Computed values

* FeOsSb₃As (Pm), -1.5% uniaxial strain parallel to [010]: PBE uniaxial stress, positive in tension -2.632 GPa
* Cs3CuO (P63/mmc), +1% uniaxial strain along [1-100], other dimensions held: PBEsol (remark: doubtful) uniaxial stress, positive in tension 0.128 GPa
* SnSi₃ (Pmma), +3% uniaxial strain parallel to [010]: PBE uniaxial stress, positive in tension 2.472 GPa
* Cu₃Ba₂YO₇ (Pmmm), under uniaxial strain of +3% in the [100] direction, other dimensions fixed: PBEsol uniaxial stress, positive in tension 6.099 GPa
* 2H-InCuO₂ (P6₃/mmc), +2% uniaxial strain parallel to [0001]: AM05 (remark: doubtful) uniaxial stress, positive in tension 4.866 GPa
* Mo2As2O (R-3m), +3% uniaxial strain along [0001]: r2SCAN (remark: doubtful) uniaxial stress, positive in tension 4.395 GPa
* Ge₂BiGaTe₅ (P3m1), +3% uniaxial strain parallel to [11̄00]: rev-vdW-DF2 uniaxial stress, positive in tension 0.888 GPa
* Pd₃Mg (Cmmm), under uniaxial strain of -3.6% in the [001] direction, other dimensions fixed: PBE uniaxial stress, positive in tension -7.427 GPa
* SnGe₅Si₁₀ (P1), under uniaxial strain of -3.6% in the [010] direction, other dimensions fixed: PBEsol uniaxial stress, positive in tension -6.267 GPa
* RbAu4In2 (I4/mcm), +1.6% uniaxial strain along [001]: PBEsol uniaxial stress, positive in tension 0.863 GPa
* SnGeSi2O8 (P1), +1.5% uniaxial strain along [001]: rigid-ion Morse (force field) (remark: doubtful) uniaxial stress, positive in tension 0.503 GPa
* Ta₂O₅ (Cmmm), under uniaxial strain of +3% in the [001] direction, other dimensions fixed: PBE uniaxial stress, positive in tension 18.08 GPa